Calculated properties

## La3ZnSn3 [C2/m]
DFT-r2SCAN results
formation energy per atom: -0.81 eV/atom

## IrPt3Sb8 [R-3]
DFT-r2SCAN results
formation energy per atom: -0.49 eV/atom

## Cs(NH3)NH2 [Pnma]
DFT-r2SCAN results
formation energy per atom: -0.39 eV/atom

## LaRh2Bi3 [Pmc21]
DFT-r2SCAN results
formation energy per atom: -0.46 eV/atom

## Zn2TaMoO6 [P2_1/m]
r2SCAN+U results
formation energy per atom: -2.23 eV/atom

## Co2NiPd6 [C2/m]
DFT-r2SCAN results
formation energy per atom: -0.01 eV/atom

## Y7Rh20B14 [Fmmm]
DFT-r2SCAN results
formation energy per atom: -0.78 eV/atom

## Y3AlN2 [P6_3/mmc]
DFT-r2SCAN results
formation energy per atom: -1.36 eV/atom

## Ti2RhGa2 [P4/mbm]
DFT-r2SCAN results
formation energy per atom: -0.62 eV/atom

## RaCdF4 [Cmc2_1]
DFT-r2SCAN results
formation energy per atom: -3.27 eV/atom

## La2TaIr3 [R-3m]
DFT-r2SCAN results
formation energy per atom: -0.76 eV/atom

## MnPdO6 [P1]
r2SCAN+rVV10 results
formation energy per atom: -0.41 eV/atom

## YbGa2Se4 [Cccm]
r2SCAN+rVV10 results
formation energy per atom: -1.13 eV/atom

## C12H22N4O10 [P-1]
r2SCAN+rVV10 results
formation energy per atom: -0.56 eV/atom

## In2AlCrS6 [C2/c]
DFT-r2SCAN results
formation energy per atom: -0.91 eV/atom

## LiTaF6 [Fm-3m]
DFT-r2SCAN results
formation energy per atom: -3.49 eV/atom

## W2Rh3Pt3 [Pm]
DFT-r2SCAN results
formation energy per atom: -0.26 eV/atom

## CrRh6Cu [P4/mmm]
DFT-r2SCAN results
formation energy per atom: -0.05 eV/atom

## KLi2NpBr6 [R3]
r2SCAN+rVV10 results
formation energy per atom: -1.83 eV/atom

## Y6Bi3SbSe2 [C2/m]
r2SCAN+rVV10 results
formation energy per atom: -1.48 eV/atom

## Sr5Mg4Al [P4/mmm]
DFT-r2SCAN results
formation energy per atom: -0.06 eV/atom

## yttrium chromium borate (YCr3(BO3)4) [R32]
r2SCAN+U results
formation energy per atom: -2.77 eV/atom

## Tl3Y2CrS6 [C2/m]
DFT-r2SCAN results
formation energy per atom: -1.39 eV/atom

## Tl2ZnBr3Cl [P2_1/m]
r2SCAN+rVV10 results
formation energy per atom: -1.07 eV/atom